PBEsol predicts that Ru2GeSi (P21, #4) (4.5 GPa) has a longest Si bond length in the first coordination shell of 2.973 Å and a ΔV/V0 of -1.974 %. PBEsol gives SnSi3O8 (Immm, #71) ((010)-plane biaxial strain: +1.5%) a longest Si bond length in the first coordination shell of 2.006 Å. LDA gives PdNiGeSi (Pmc21, #26) (-1.2% axial strain in the [100] direction) a longest Si bond length in the first coordination shell of 2.415 Å and a mean strain normal to the load axis of 0.458 %. PBEsol predicts that SnGeSi (C2/m, #12) ((001)-plane biaxial strain: +1%) has a longest Si bond length in the first coordination shell of 2.595 Å and a strain component in the direction normal to (001) of -0.707 %. PBE predicts that Ni4Si3Ge (Pm, #6) (+3% axial strain in the [100] direction) has a longest Si bond length in the first coordination shell of 2.746 Å and a mean strain normal to the load axis of -1.159 %. PBE gives YbScSi2 (Amm2, #38) ((100)-plane biaxial strain: +0.75%) a longest Si bond length in the first coordination shell of 2.427 Å and a strain component in the direction normal to (100) of -0.334 %. PBE gives WGeSi (Cmmm, #65) a longest Si bond length in the first coordination shell of 2.736 Å. PBEsol predicts that silica (SiO2) (P1, #1) ((001)-plane biaxial strain: +1%) has a longest Si bond length in the first coordination shell of 1.654 Å and a strain component in the direction normal to (001) of -1.058 %. PBE predicts that Ti2SiGe (Pmmm, #47) ((100)-plane biaxial strain: -1.2%) has a longest Si bond length in the first coordination shell of 2.887 Å and a strain component in the direction normal to (100) of 1.086 %. PBEsol predicts that SnSiO4 (Cmmm, #65) ((001)-plane biaxial strain: -0.75%) has a longest Si bond length in the first coordination shell of 1.869 Å and a strain component in the direction normal to (001) of 0.514 %. PBEsol gives GeSi7 (Cm, #8) (0.5 GPa) a longest Si bond length in the first coordination shell of 2.394 Å and a ΔV/V0 of -0.541 %. PBEsol gives BaSrCd4Si4 (Cm, #8) ((001)-plane biaxial strain: +2%) a longest Si bond length in the first coordination shell of 2.809 Å and a strain component in the direction normal to (001) of -1.117 %.